DFT results

* Lu4C2SSe (P-6m2, no. 187), on the lattice of Sc4C2SSe: PBEsol resistivity from phonons at 300 K (in the basal plane) 21.51 μΩ cm, resistivity from phonons at 300 K (along c) 68.88 μΩ cm, electron-phonon coupling constant λ 0.158, electrons' mean free path at 300 K 17.01 nm
* Pt3NaB (P6/mmm, no. 191): PBEsol resistivity from phonons at 300 K (in the basal plane) 8.948 μΩ cm, resistivity from phonons at 300 K (along c) 6.295 μΩ cm, electron-phonon coupling constant λ 0.213, electrons' mean free path at 300 K 17.17 nm
* SrCu2Ge2 (I4/mmm): r2SCAN resistivity from phonons at 300 K (in the basal plane) 13.81 μΩ cm, resistivity from phonons at 300 K (along c) 8.001 μΩ cm, electron-phonon coupling constant λ 0.327, electrons' mean free path at 300 K 12.03 nm
* YScCu (I4mm): PBEsol (remark: doubtful) resistivity from phonons at 300 K (in the basal plane) 93.17 μΩ cm, resistivity from phonons at 300 K (along c) 385.7 μΩ cm, electron-phonon coupling constant λ 0.868, electrons' mean free path at 300 K 1.340 nm
* GaTiLu (P4/nmm, no. 129): r2SCAN resistivity from phonons at 300 K (in the basal plane) 63.26 μΩ cm, resistivity from phonons at 300 K (along c) 123.5 μΩ cm, electron-phonon coupling constant λ 0.488, electrons' mean free path at 300 K 2.703 nm
* NiTaP (P-6m2, no. 187): r2SCAN (remark: doubtful) resistivity from phonons at 300 K (in the basal plane) 53.70 μΩ cm, resistivity from phonons at 300 K (along c) 52.27 μΩ cm, electron-phonon coupling constant λ 0.200, electrons' mean free path at 300 K 13.68 nm
* NbTiSiC (P-6m2, no. 187): r2SCAN resistivity from phonons at 300 K (in the basal plane) 33.09 μΩ cm, resistivity from phonons at 300 K (along c) 40.96 μΩ cm, electron-phonon coupling constant λ 0.711, electrons' mean free path at 300 K 3.984 nm
* Ga2LiSc (R-3m, no. 166), on the lattice of ScCuGa2: PBEsol resistivity from phonons at 300 K (in the basal plane) 23.77 μΩ cm, resistivity from phonons at 300 K (along c) 22.72 μΩ cm, electron-phonon coupling constant λ 0.372, electrons' mean free path at 300 K 6.951 nm
* WPdP2 (P63/mmc, no. 194): r2SCAN resistivity from phonons at 300 K (in the basal plane) 49.12 μΩ cm, resistivity from phonons at 300 K (along c) 38.30 μΩ cm, electron-phonon coupling constant λ 0.429, electrons' mean free path at 300 K 6.348 nm
* CoMo2 (I4/mcm, no. 140): r2SCAN resistivity from phonons at 300 K (in the basal plane) 71.71 μΩ cm, resistivity from phonons at 300 K (along c) 57.13 μΩ cm, electron-phonon coupling constant λ 0.994, electrons' mean free path at 300 K 1.520 nm
* RuMoTaHf (P4mm, no. 99): r2SCAN resistivity from phonons at 300 K (in the basal plane) 14.67 μΩ cm, resistivity from phonons at 300 K (along c) 19.43 μΩ cm, electron-phonon coupling constant λ 0.619, electrons' mean free path at 300 K 7.707 nm
* Ni2Si (P4/nmm, no. 129): r2SCAN resistivity from phonons at 300 K (in the basal plane) 15.29 μΩ cm, resistivity from phonons at 300 K (along c) 19.72 μΩ cm, electron-phonon coupling constant λ 0.168, electrons' mean free path at 300 K 16.77 nm [lab value: Ni2Si (orthorhombic, Pnma): resistivity = 25 μΩ cm (approximate)]